Simulation summary

According to revPBE, a (1 1 0)-oriented surface of cubic boron phosphide (8.0 Å thick) has an ionization potential of 5.6 eV.
At the PBEsol level, a (0 1 0)-oriented surface of InGaAlAs3 (indium gallium aluminum arsenide) [Imm2] (8.2 Å thick) shows an ionization potential of 5.0 eV.
According to PBE, a (11-20)-oriented surface of CdZnSeTe [R3m] (8.4 Å thick) has an ionization potential of 5.3 eV.
At the r2SCAN level, a sheet of TaNbSe2S2I4 shows an ionization potential of 5.3 eV.
Measurements on CdTe (phase not stated) find an ionisation energy of 5.78 eV (p-type, quoted as hole affinity). At the LDA level, a (11-20)-oriented surface of wurtzite cadmium telluride [P63mc] (4.6 Å thick) shows an ionization potential of 5.7 eV.
At the r2SCAN+D4 level, an isolated sheet of InSb3Se2Te4 [Pm] (2L) (remark: doubtful) shows an ionization potential of 4.6 eV.
At the PBE level, a (11-20)-oriented surface of Cd4HgSSe4 [R3m] (4.3 Å thick) shows an ionization potential of 5.6 eV.
At the PBE0@PBE level, a sheet of Sb2SeTe2 [R3m] (3 layers) (remark: doubtful) shows an ionization potential of 4.5 eV.
Measurements on AgCl (Fm-3m) find an ionisation energy of 6 eV (photoemission threshold). At the PBEsol level, a (10-10)-oriented surface of silver chloride [P63mc] (3.6 Å thick) shows an ionization potential of 5.6 eV.
At the r2SCAN+rVV10 level, a (11-20)-oriented surface of aluminum monoxycarbide [P-6m2] (6.9 Å thick) shows an ionization potential of 5.4 eV.
According to HSE06, a (1 0 0)-oriented surface of Ga3AsSb2 [I-4m2] (10.6 Å thick) has an ionization potential of 4.9 eV.
At the SCAN level, a (11-20)-oriented surface of InAl2As3 (indium aluminum arsenide) [P3m1] (8.3 Å thick) shows an ionization potential of 5.5 eV.
According to r2SCAN, a (11-20)-oriented surface of Pb3C2Ge [P3m1] (8.0 Å thick) has an ionization potential of 4.3 eV.
According to HSE06, a (100) film of Mg4ZnO5 (about 9 Å thick ({211} on the underlying cubic axes), with Sn for the outermost Mg) has an ionization potential of 6.2 eV.
According to LDA, an isolated sheet of TiPtSe2Te2 (remark: doubtful) has an ionization potential of 5.0 eV.
According to PBE+D3(BJ), a (10-10)-oriented surface of Li2HCl [R-3m] (5.8 Å thick) has an ionization potential of 5.4 eV.
According to HSE06@PBE, a (10-10)-oriented surface of wurtzite beryllium oxide (9.3 Å thick) has an ionization potential of 8.4 eV.
According to HSE06, an isolated sheet of GeTiO3 [R-3] (2L) has an ionization potential of 5.9 eV.
According to PBE, an isolated sheet of Hf3ZrS12 (hafnium zirconium sulfide) has an ionization potential of 5.9 eV.
At the PBE+D2 level, a (0 1 0)-oriented surface of zirconium titanate [P21212] (10.3 Å thick) shows an ionization potential of 6.7 eV.
At the vdW-DF2 level, a (11-20)-oriented surface of HgCd2ZnO4 (mercury cadmium zinc oxide) [P3m1] (6.9 Å thick) shows an ionization potential of 5.9 eV.
At the PBE level, a neutral V_W center in a sheet of WSSe (supercell of 36 atoms) (remark: doubtful) shows an ionization potential of 4.8 eV.
Experiment gives HgSe (F-43m) an ionisation energy of 5.8 eV (photoelectric threshold). At the LDA level, the (110) surface of zinc-blende HgSe [F-43m] (10.9 Å film) shows an ionization potential of 5.5 eV.
At the PBEsol level, the (110) surface of zinc-blende SiGe [F-43m] (9.8 Å film, hydrogen-capped) shows an ionization potential of 4.5 eV.
At the PBEsol level, a (1 0 0)-oriented surface of wurtzite-derived zinc silicon nitride (5.2 Å thick) shows an ionization potential of 5.6 eV.
According to r2SCAN, the (11-20) surface of InAlAs2 [P3m1] (8.3 Å film) has an ionization potential of 5.5 eV.
At the PBE+D3 level, an isolated sheet of InSb3Te6 (remark: doubtful) shows an ionization potential of 4.8 eV.
According to PBE, the (100) surface of anatase HfO2 [I41/amd] (6.0 Å film) has an ionization potential of 6.4 eV.
According to PBE, the (11-20) surface of InAlPAs [R3m] (4.1 Å film) has an ionization potential of 5.6 eV.
According to PBEsol, a (0 1 0)-oriented surface of Mg4CdO5 (magnesium cadmium oxide) [Immm] (4.4 Å thick) has an ionization potential of 5.2 eV.
According to PBEsol, a (0 1 0)-oriented surface of Ti2N2O [Cmc21] (12.0 Å thick) has an ionization potential of 4.7 eV.
According to HSEsol, a (11-20)-oriented surface of InAlZnO4 (indium aluminum zinc oxide) [R3m] (6.6 Å thick) has an ionization potential of 7.3 eV.